First-principles data

A surface Ni atom (bonded to 4 Si, and to Sn of the adsorbate; 0.1 Å above the adsorbate-free surface's top heavy atom) beside reacted Sn(NMe2)4 (split into C6H18N3Sn (on Ni and Si) and C2H6N (on Si)) on pristine (010) facet of Pnma NiSi (smallest lattice constant b) (0.44 nm⁻² coverage) was studied in PBEsol ΔSCF on r2SCAN+rVV10 geometries (remark: its lab check passed, but had no case like this; the thin slab distorts; the surface is metastable, as it has a lower form; its calibration, in a metal, may not carry over; other products may be lower), where its E_B(Ni 2p3/2) (E_F = 0, calibrated to one experimental line) equals 853.16 eV.
A surface Ni atom (bonded to H and 9 Ni; level with the adsorbate-free surface's top heavy atom; one of 2 alike) beside the adsorbed product of the step SiH4 → SiH3* + H* on clean (111) surface of nickel (1.20 nm⁻² coverage) was studied in r2SCAN ΔSCF on r2SCAN+rVV10 geometries (remark: its lab check passed, but had no case like this; its calibration, in a metal, may not carry over; the product may have lower forms; about the mean of a spin-split line), where its E_B(Ni 2p3/2) (E_F = 0, calibrated to one experimental line) equals 851.92 eV.
A surface Ni atom (bonded to 6 Al and 4 Ni, and to C of the adsorbate; level with the adsorbate-free surface's top heavy atom) beside adsorbed MgCp2 (with a ligand detached from its metal) on clean NiAl(110) (1.08 nm⁻² coverage) was studied in r2SCAN ΔSCF on r2SCAN+rVV10 geometries (remark: its lab check passed, but had no case like this; partly dissociated, with a bond stretched by over 18%), where its E_B(Ni 2p3/2) (E_F = 0, calibrated to one experimental line) equals 852.75 eV, its Ni 2p3/2 core-level shift with respect to the substrate line equals -0.12 eV, its initial-state term of ΔE_B(Ni 2p3/2) relative to the substrate line equals -0.06 eV and its final-state component of the Ni 2p3/2 CLS (referenced to the substrate line) equals -0.06 eV.